{"formula": "GePdSiY", "sg": "Cmcm, #63", "case": "under biaxial strain of +1.5% in the (010) plane, other dimensions fixed", "xc": "r2SCAN", "computed band gap [eV]": 0.0}
{"formula": "Pt3S2Te2Se2", "case": "sheet, +2% biaxial strain in its plane", "xc": "PBEsol", "computed band gap [eV]": 1.0}
{"formula": "AuHg2InS4", "sg": "Pmn21, #31", "xc": "HSE06", "computed band gap [eV]": 1.7}
{"formula": "FeB (iron monoboride)", "sg": "Cmcm, #63", "case": "uniaxially strained by +0.5% along [010]", "measured": "unstrained FeB (Pnma): band gap = 0 eV (a metal, no gap)", "xc": "r2SCAN-L", "computed band gap [eV]": 0.0}
{"formula": "CsFeI3", "sg": "P63/mmc, #194", "case": "spin-polarized, FM", "xc": "r2SCAN", "remark": "doubtful: the run may have ended in a false, metastable or unconverged electronic or spin state", "computed band gap [eV]": 0.5}
{"formula": "SnS (tin(II) sulfide)", "case": "freestanding sheet", "xc": "PBEsol", "computed band gap [eV]": 1.3}
{"formula": "Br4In2Sn", "sg": "C2/m, #12", "xc": "DD-RSH-CAM", "computed band gap [eV]": 2.8}
{"formula": "Br3FH2Sc2", "sg": "P3m1, #156", "case": "shear strain of +4.5% between the [11-20] and [0001] directions", "xc": "evGW@r2SCAN", "computed band gap [eV]": 5.8}
{"formula": "Ge7Si", "sg": "P-4m2, #115", "case": "uniaxially strained by +2% along [100], zero transverse strain", "xc": "HSE03", "computed band gap [eV]": 0.5}
{"formula": "AgCuO3Sb", "sg": "Pc, #7", "xc": "GW (G0W0@r2SCAN)", "computed band gap [eV]": 2.0}
{"formula": "C3H3ClN2O3", "sg": "P21/m, #11", "xc": "HSE12+SOC", "computed band gap [eV]": 4.7}
{"formula": "Sr4Li3AgTe4F4", "sg": "I-42m", "case": "-3% uniaxial strain along [110], other dimensions held", "xc": "GLLB-SC", "computed band gap [eV]": 3.9}
{"formula": "C10H12N2Te4", "sg": "P-1", "xc": "DD-r2SCANH", "computed band gap [eV]": 3.1}
{"formula": "HgLi2S3SeSi", "sg": "Cm, #8", "case": "Cm ordering, 50% unlike pairs", "xc": "PBEsol+D3(BJ)", "computed band gap [eV]": 2.0}
{"formula": "TaCuSi", "sg": "P63/mmc", "xc": "HSE12s", "computed band gap [eV]": 0.0}
{"formula": "Al2S5SeZn3", "sg": "R3, #146", "xc": "HSE06", "computed band gap [eV]": 3.4}
{"formula": "In2ZrC", "sg": "P63/mmc", "xc": "r2SCAN+SOC", "computed band gap [eV]": 0.0}
{"formula": "B3O15P3PbSr2", "sg": "C2, #5", "case": "uniaxially strained by +1% along [100]", "xc": "r2SCAN+rVV10", "computed band gap [eV]": 5.5}
{"formula": "CaMgPd2Si2", "sg": "P-3m1", "xc": "rSCAN", "computed band gap [eV]": 0.0}
{"formula": "LiNaS4Sc2", "sg": "P3m1, #156", "case": "pressurized to 8 GPa", "xc": "sX-LDA", "computed band gap [eV]": 1.9}
{"formula": "UAs2", "sg": "Pnma", "case": "+2.4% biaxial strain in the (100) plane", "measured": "unstrained UAs2 (P4/nmm): band gap = 0 eV (a metal, no gap)", "xc": "HSE06", "computed band gap [eV]": 0.0}
{"formula": "Pt5SSe8Te", "sg": "P3m1, #156", "xc": "MN12-SX", "remark": "doubtful", "computed band gap [eV]": 0.2}
{"formula": "Ir3MnO8", "sg": "R-3m, #166", "xc": "r2SCAN+rVV10", "remark": "doubtful", "computed band gap [eV]": 0.0}
{"formula": "Ag3P11", "sg": "Cm, #8", "case": "-3% equibiaxial strain in (001)", "xc": "PBE0", "computed band gap [eV]": 2.1}